First-principles data

According to DFT (PBEsol), the (100) surface of Sr2CdSb2 (space group Cmc21) (7.1 Å film) has an ionization potential (IP) of 3.91 eV.
At the sX-LDA level, Sr8Si3GeO16 (space group P1) (remark: doubtful: it includes the strain energy of another functional's geometry) shows a mixing energy relative to Sr2SiO4 and Sr2GeO4 in the P21/c structure of 3.259 meV per atom.
At the DFT (PBEsol) level, a slab model of the (110) surface of MgMnAu2 (thickness ~9 Å, Zn replacing the outermost Mg atoms) shows an average nearest-neighbour interatomic distance of 2.708 Å, a vertical distance between the top and bottom atoms of 6.663 Å and a distance from a substituted site to the nearest host atom in the film of 2.699 Å.
At the vdW-DF3-opt2 level, the neutral argon interstitial in ordered LiBa0.5Ca0.5P (space group P-3m1) (54 atoms per supercell, pure elements as reference) (remark: doubtful: it includes the strain energy of another functional's geometry) shows a formation energy E_f of 2.60 eV.
According to r2SCAN meta-GGA, an ordered Mg0.5Zn0.5O(001) slab (space group I41/amd) (10.6 Å slab) has a surface energy per unit area of 0.94 J/m².
At the AK13 level, Ga5Al2Sb7 (space group I-4m2) shows a calculated largest E_g near the Fermi energy of 0.958 eV and a calculated E_LUMO − E_HOMO of 0.958 eV.
At the DFT (PBEsol) level, the neutral germanium vacancy (5-fold site) in LaAu2Ge2 (space group P4/nmm) (30 atoms per supercell, pure elements as reference) (remark: doubtful) shows a formation energy E_f of 1.85 eV.
At the HSE06 hybrid DFT level, a neutral Y vacancy in Y2IrGa (space group P4/mmm) (32-atom cell) shows a N(E) within ~0.4 eV of E_F of 0.481 states/eV per atom.
At the r2SCAN+SOC level, Au3SnBiSb (space group Cmcm) (remark: doubtful: it includes the strain energy of another functional's geometry) shows a formation energy from the elements of -0.01 eV/atom.
At the HSE06 hybrid DFT level, Er2RuAu3Sn2 (space group P-4m2) shows a calculated energy gap of 0.00 eV.
According to r2SCAN meta-GGA, CaZn2Al2 (space group P4/nmm) has a N(E) within ~0.4 eV of E_F of 0.321 states/eV per atom.
According to r2SCAN+rVV10, Mg3CoF8 (space group C2/m) has a maximum local spin moment of 2.769 μB.
At the MACE-MPA-0 (machine-learned potential) level, In2ScAg2Pd (space group I4/mmm) (remark: doubtful: it relaxed to a cell whose proportions differ from the given one's by over 8%) shows a mean atomic volume of 19.7 Å3/atom.
At the r2SCAN+rVV10 level, a cobalt-on-nickel substitution (5-fold site) in La2PtNi3As4 (space group C222) (1 out of 9) shows a substitution energy E_sub of 0.31 eV.
According to DFT-LDA, CoGaGe (space group P4/nmm) has a N(E) within ~0.2 eV of E_F of 0.544 states/eV per atom, a spin polarisation near the Fermi level of 6.25 % and a maximum local spin moment of 0.421 μB.
At the HSE06 hybrid DFT level, ordered AgAlSTe0.5Se0.5 (space group P1) shows a mean interatomic distance between selenium and its 4 nearest neighbouring atoms of 2.561 Å.
At the HSE12s level, LiCaBi (space group Pnma) shows a calculated energy gap of 1.03 eV.
At the r2SCAN meta-GGA level, Pd2B (space group Pnnm) shows a N(E) within ~0.4 eV of E_F of 0.260 states/eV per atom.
At the optB88-vdW level, V6AlSn (space group Pm-3) shows a net magnetization of 0.22 μB/atom.
At the HSE06 hybrid DFT level, the neutral oxygen interstitial in Pt3Pd3Zn (space group P63/m) (periodic cell with 28 atoms) shows a N(E) within ~0.4 eV of E_F of 0.816 states/eV per atom.
At the HSE06 hybrid DFT level, a ScZrPSe(11-20) slab (space group R3m) (3.7 Å slab) (remark: doubtful: it includes the strain energy of another functional's geometry) shows a surface energy per unit area of 1.18 J/m².
According to HSE06 hybrid DFT, Te substituting for S (site 3 of 3) in Cu2SiS3 (space group Fdd2) (1 in 12) has a substitution energy E_sub of 0.95 eV.
At the HSE06+D3(BJ) level, Hf2Te3Se3 (space group Pm) shows a formation energy from the elements of -0.98 eV/atom.
At the HISS+SOC level, a two-dimensional structure of Ca2HgI4 (space group R-3m) (2L) shows a calculated direct gap E_g,dir of 4.237 eV and a hole eff. mass (directional harmonic avg.) of 2.451 m₀.